Simulation summary

Ca2RhHfO6 (P21/c) by r²SCAN → states at Fermi level with spin-orbit coupling 0.18 per eV per atom, cohesive energy with spin-orbit coupling 6.00 eV/atom
WRh3 (Pmmn) by r²SCAN → states at Fermi level with spin-orbit coupling 0.86 per eV per atom, cohesive energy with spin-orbit coupling 6.10 eV/atom
Ta2RuRh (C2/m) by r²SCAN → states at Fermi level with spin-orbit coupling 0.54 per eV per atom, cohesive energy with spin-orbit coupling 7.00 eV/atom
MgAuAl2 (Cmcm) by r²SCAN → states at Fermi level with spin-orbit coupling 0.31 per eV per atom
Cu4Au5 (I4/mmm) by r²SCAN → states at Fermi level with spin-orbit coupling 0.28 per eV per atom
Re5Co2P12 (Pnnm) by r²SCAN → states at Fermi level with spin-orbit coupling 0.25 per eV per atom
YbTe3O8 (P-1) by r²SCAN → states at Fermi level with spin-orbit coupling 0.47 per eV per atom
PdPtSb (P4/nmm) by r²SCAN → states at Fermi level with spin-orbit coupling 0.67 per eV per atom
URuSb (P-62m) by r²SCAN → states at Fermi level with spin-orbit coupling 0.70 per eV per atom
NaTl2Rh3O8 (R3m) by r²SCAN → states at Fermi level with spin-orbit coupling 0.06 per eV per atom
Cr2Pd9Sn (P4/mmm) by r²SCAN → states at Fermi level with spin-orbit coupling 0.89 per eV per atom
HfRhGe (Pnma) by r²SCAN → states at Fermi level with spin-orbit coupling 0.64 per eV per atom
Zr2CrPt (P4/mmm) by r²SCAN → states at Fermi level with spin-orbit coupling 0.75 per eV per atom, cohesive energy with spin-orbit coupling 5.39 eV/atom
Nb3V8Sn (P3m1) by r²SCAN → states at Fermi level with spin-orbit coupling 0.86 per eV per atom
TlCoPaS3 (Cmcm) by r²SCAN → states at Fermi level with spin-orbit coupling 0.26 per eV per atom
TaVNiIr (Pmmm) by r²SCAN → states at Fermi level with spin-orbit coupling 0.57 per eV per atom, cohesive energy with spin-orbit coupling 6.21 eV/atom
La3Au4Ge4 (Immm) by r²SCAN → states at Fermi level with spin-orbit coupling 0.33 per eV per atom
Mg6PtAg2 (P-3m1) by r²SCAN → states at Fermi level with spin-orbit coupling 0.30 per eV per atom
Mn2SnS4 (Imma) by r²SCAN → states at Fermi level with spin-orbit coupling 0.05 per eV per atom
Ta2NbAu2 (I4/mmm) by r²SCAN → states at Fermi level with spin-orbit coupling 0.66 per eV per atom
SrCoSn2 (Cmcm) by r²SCAN → states at Fermi level with spin-orbit coupling 0.47 per eV per atom
KAgPb2 (Cmcm) by r²SCAN → states at Fermi level with spin-orbit coupling 0.25 per eV per atom
MgSn3 (I4/mmm) by r²SCAN → states at Fermi level with spin-orbit coupling 0.49 per eV per atom
Y3Ni2Au (P4/mmm) by r²SCAN → states at Fermi level with spin-orbit coupling 0.66 per eV per atom